crystal  symmetry  case  theory  wavenumber of the lowest-lying optical phonon at the Brillouin zone centre (negative if imaginary) [cm-1]
ordered Si0.5Ge0.5  P3m1  -0.8% biaxial strain in the (0001) plane  DFT (PBE)  55.52
W3GeSi5  Cm  -  PET-OMat-S (machine-learned potential)  114.3
Al3PAsSb  Imm2  -  PET-OMat-S (machine-learned potential)  71.20
CdHgSTe  P3m1  -1.5% biaxial strain in the (0001) plane, other dimensions held  Stillinger-Weber (force field)  56.10
InGaAl2N4  P-42m  -  MACE-MPA-0+D3(BJ) (machine-learned potential)  152.3
wurtzite AlN  P63mc  -1% uniaxial strain along [11-20]  DFT (PBE)  234.2
Hf2ZrSSe5  P3m1  +1.6% biaxial strain in the (0001) plane  PBE+D3(BJ)  19.78
Zn2NCl  P3m1  +2% biaxial strain in the (0001) plane  PET-MAD-S 1.6+D3(BJ) (machine-learned potential)  80.31